Simulation summary

DFT-r2SCAN gives Fe2CoIr (space group P4/mmm) a formation energy from the elements of -0.19 eV atom⁻¹.